With HSE06 hybrid DFT, we obtain for a (V_O + 2H) defect near the Al2O3/In0.5Ga0.5As(001) interface with cation termination of the In0.5Ga0.5As (depth 0.1 Å in In0.5Ga0.5As from interface 1, upper cation-terminated In0.5Ga0.5As(001)/Al2O3 interface) (remark: one site in one model; shallow levels aren't counted) a most stable defect charge state with the Fermi energy at the valence-band maximum of In0.5Ga0.5As of 2 e and a charge state with the lowest formation energy for EF at the CBM of In0.5Ga0.5As of 0.00 e.